Simulation summary

compound	system	theory	remark	result
(110) surface of tungsten carrying 0.9 I per nm² on the terrace	etch step *WI3 + *I → WI4(g) (the W is an adatom, and takes I from the terrace), 1.13 nm² slab cell	rev-vdW-DF2//r2SCAN+rVV10	not checked against measurements; the initial surface has a lower form	E_rxn to the adsorbed product (lowest-energy configuration found) 0.29 eV
glassy GaF₃	reaction Ga* + F* + Hacac(g) → Ga(acac)* + HF(g) at a top Ga atom (originally bonded to 5 F), 1.39 nm² slab cell	RPBE//r2SCAN+rVV10	not checked against measurements; one site of one small amorphous model	reaction energy of the ligand's uptake -0.29 eV
gas-phase reaction AsCl3 + HF → AsFCl2 + HCl	-	ωB97M-V//PBE0-D3(BJ)	-	heat of reaction at 298 K (ΔH, negative if exothermic) -2.0 kJ mol⁻¹; Gibbs energy change on reaction at 298 K and 1 bar -5 kJ mol⁻¹; Gibbs energy change on reaction at 500 K and 1 bar -7 kJ mol⁻¹; Gibbs energy change on reaction at 700 K and 1 bar -9 kJ mol⁻¹
electron-induced heterolytic cleavage ZnClI → ZnCl⁺ + I⁻ in the gas phase	-	r2SCAN-D4//ωB97X-D3(BJ)	not checked against measurements	thermodynamic energy threshold E_thr at 0 K 9.36 eV
pseudomorphic In₀.₅Al₀.₅As/In₀.₅Ga₀.₅As(001) heterostructure	interface index 2	TASK	the alloy is an ordered stand-in; not checked against measurements	conduction band offset (CBM of In0.5Al0.5As less that of In0.5Ga0.5As) 0.80 eV
(10-14)-oriented NiCl₂ surface	reaction Ni(CH3)* + Cl* + CH4(g) → Ni(CH3)2* + HCl(g) at a top Ni atom (originally bonded to 5 Cl), 1.44 nm² slab cell	HSE06-D3(BJ)//r2SCAN+rVV10	not checked against measurements; another spin state is close in energy; includes a rearrangement of the surface	reaction energy of the ligand's uptake 2.50 eV
Al-substituted polar orthorhombic Hf₀.₅Zr₀.₅O₂ with Al on 6.25% of cation sites and 1.56% of the O sites vacant to compensate it	-2% biaxially strained (001) film, disorder represented by a single Hf₁₅Zr₁₅Al₂O₆₃ SQS, concerted polarization flip via Pbcm as the oxygens pass between cations from one side of their plane to the other	r2SCAN meta-GGA	not checked against measurements	ferroelectric switching barrier 133.0 meV per formula unit; total energy change on polarization reversal with the dopant configuration frozen 14.0 meV per formula unit; ½ΔP on switching, c-axis component 71.5 μC/cm²
Sr–OH bond cleavage in gas-phase Sr(OH)	-	r2SCAN-D4//ωB97X-D3(BJ)	not checked against measurements	bond strength (BDE, 0 K) 4.32 eV
clean Ru(0001)	reaction [C7H5O]* + HfCl4 → Cl* + [C7H5O]HfCl3* at a full inhibitor layer of benzaldehyde (bound by benzaldehyde → C7H5O* + ½ H2; 2.5 per nm²), cell footprint 1.57 nm², gas pressure set to 10 Pa	transition-state theory on optB88-vdW//r2SCAN+rVV10	not checked against measurements; an unconfirmed saddle; the product can fall back, so it assumes a further step that takes 1 s; with estimated vibrations	log10 of net reaction events per site per second at 150 °C, disregarding competing reactions -0.5; log10 of net reaction events per site per second at 250 °C, disregarding competing reactions -2.3; log10 of net reaction events per site per second at 350 °C, disregarding competing reactions -4.0
an adlayer of CH on Al/Ir-terminated IrAl(110)	1.02 nm² cell	optB88-vdW//rev-vdW-DF2	not checked against measurements; the surface itself rearranges	adlayer formation energy per adsorbate at 7.8/nm², with gaseous CH₄ and H₂ as reference states 1.76 eV; adlayer formation energy per adsorbate at 9.8/nm², with gaseous CH₄ and H₂ as reference states 1.91 eV; adlayer formation energy per adsorbate at 10.8/nm², with gaseous CH₄ and H₂ as reference states 2.00 eV
interstitial H near the interface of monoclinic HfO2(001) on amorphous SiO2	6.3 Å into the amorphous SiO2 from interface 1, bonded to 1 O at charge +1, bonded to 1 Si at charge -1	TASK	one site in one model; shallow levels aren't counted; its depth differs with its charge	favored charge state at EF = EV of monoclinic HfO₂ 1 e; equilibrium charge state q for EF at the monoclinic HfO₂ CBM -1 e
Σ17 (334) boundary between NaCl-type MgO grains tilted symmetrically about [1-10]	-	HSE06 hybrid DFT	not checked against measurements	W_sep 2.82 J/m2
a-InZnO (In:Zn = 1:5)	O atom (neighbours Zn at 1.99 Å (which has 4 O), In at 2.05 Å (5 O), In at 2.12 Å (5 O); 3.88 Å from the defect) at an O vacancy holding two H (charge 0; as two H on metals; the missing O was bonded to 1 In and 3 Zn; nearest metals Zn at 2.0 Å, Zn at 2.1 Å, In at 2.4 Å, Zn at 2.6 Å and Zn at 2.6 Å)	LAK on r2SCAN geometries	such values missed their lab check; a learned potential made the glass; the sign means little, as η is near 1	C_Q(¹⁷O) -4.21 MHz; quadrupole asymmetry parameter η 0.94
isolated GaN(11-20) slab of 11 cation planes built from the P6_3mc wurtzite phase	nothing adsorbed on either face	r2SCAN on r2SCAN+rVV10 geometries	not checked against measurements	surface energy (mean of both faces) 1.96 J/m2; formation energy E_f with respect to bulk wurtzite (P63mc) 318.8 meV per cation; magnitude of the vacuum-level offset between the two faces 0.00 eV
methylated silica glass (SiCOH) with three Si atoms per methyl group (simulation cell Si₃₀C₁₀O₅₅H₃₀)	one H2 molecule, at one supercell's bottleneck, with a closest H–H contact of 2.19 Å and its centre 2.27 Å from the nearest atom of the empty host	rev-vdW-DF2 on r2SCAN+rVV10 geometries	not checked against measurements; the glass is a bond-switching model; the gas only turns or shifts at the saddle; the top is approximate, as no saddle converged	permeation activation energy EP (maximum along the most favorable pathway through the glass, measured from the free gas) 0.13 eV; migration barrier from the lowest-energy site to the highest saddle point on the most favorable path through the glass 0.26 eV
dried amorphous SiO2, with strained, exposed Si and 1.4 free OH per nm²	C atom (bonded to 3 H and Al; C-Al 1.94 Å) of intact adsorbed AlMe2(OiPr), coverage 0.69 per nm²	r2SCAN ΔSCF on r2SCAN+rVV10 geometries	its lab check passed, but had no case like this; one small patch, and a learned potential made the glass; the surface is metastable, as it has a lower form; at best metastable, as a reacted form is lower	C 1s binding energy (referenced to the vacuum level of the adsorbate-free surface, calibrated to one measured line) 288.80 eV
a free-standing (111) film of 5 cation layers cut from cubic P-43m HfO2	at -4.5% biaxial strain, bare, held to its symmetry	LDA on r2SCAN+rVV10 geometries	not checked against measurements; keeps its phase only while its symmetry is held	surface energy (mean of both faces, relative to the equally strained crystal) 0.99 J/m2; energy relative to the unstrained bulk monoclinic (P21/c) phase 457.8 meV per cation; difference in vacuum energy level, positively poled face minus negatively poled face 0.34 eV
gas-phase dissociative ionization e⁻ + InHMeCl → InHCl + CH3⁺ + 2 e⁻	-	ωB97M-V//ωB97X-D3(BJ)	not checked against measurements	thermodynamic energy threshold E_thr at 0 K 12.46 eV
reaction Al(MeCp)I* → AlI* + (MeCp)* on Al/Sc-terminated Al3Sc(111)	-	rev-vdW-DF2	-	Al-C bond length in the transition state (breaking bond) 2.24 angstrom; ν_imag of the transition state (magnitude, slab frozen) 54 1/cm; zero-point vibrational energy correction to the forward reaction barrier -0.03 eV
Ta(NH₃)I(ads) → Ta(NH₃)(ads) + I(ads) on ε-TaN(10-11) (N termination)	-	harmonic transition-state theory on RPBE//rev-vdW-DF2	-	decadic logarithm of the forward rate coefficient in s⁻¹ at 200 °C 8.8; decadic logarithm of the forward rate coefficient in s⁻¹ at 300 °C 9.5; decadic logarithm of the forward rate coefficient in s⁻¹ at 400 °C 9.9; log10 of the backward rate constant in site⁻¹ s⁻¹ at 300 °C and unit coverages 9.9
amorphous oxide with a metal composition of In:Ga:Zn = 1:2:1	O vacancy holding one H (charge 0; as H on metal; the missing O was bonded to 1 In, 2 Ga and 1 Zn; nearest metals Ga at 1.7 Å, In at 1.8 Å, Ga at 2.1 Å, Zn at 2.6 Å and Zn at 3.6 Å)	r2SCAN meta-GGA	not checked against measurements; a learned potential made the glass; this form is never the stable one in HSE06	standard deviation of the full EPR spectrum due to In, Ga and H hyperfine splittings 152.0 mT; second-moment width √M2 of the full In, Ga and H ESR hyperfine envelope omitting the nucleus with the largest share of M2 57.9 mT; participation ratio P of the spin distribution (~170-atom cell, whole cell = 1) 0.052
gas-phase ion-pair formation e⁻ + YCl2(OMe) → YCl(OMe)⁺ + Cl⁻ + e⁻	-	ωB97M-V//ωB97X-D3(BJ)	not checked against measurements	thermodynamic energy threshold E_thr at 0 K 7.71 eV
Ruddlesden-Popper-type Sr₂TiO₄ with zirconium substituting for 1 of the titanium atoms in 4 formula units	stress-free, space group P4/m, the ideal Ruddlesden-Popper cell's axes a ≤ b, single domain at 0 K and fixed strain	DFT (PBEsol)	the same calculation in r2SCAN+rVV10 missed its lab check	dielectric constant along b between fields of ±1 MV/cm 91.3; field-induced polarization along b at 1 MV/cm 7.99 μC/cm²; energy-storage density W at E = 1 MV/cm (E ∥ b) 3.41 J/cm³
a-GaZnO (Ga:Zn = 1:5)	H atom (of a hydroxyl; nearest O at 0.975 and 2.07 Å; its O has Zn at 2.05 Å (which has 4 O), Zn at 2.06 Å (3 O), Zn at 2.22 Å (4 O)) at an O vacancy holding two H (charge +2; as one H on metal and a hydroxyl; the missing O was bonded to 4 Zn; nearest metals Zn at 2.1 Å, Zn at 2.2 Å, Zn at 2.3 Å, Zn at 2.8 Å and Zn at 3.7 Å)	r2SCAN meta-GGA	such values missed their lab check, which had only other elements; a learned potential made the glass	²H C_Q 0.268 MHz; quadrupole asymmetry parameter η 0.03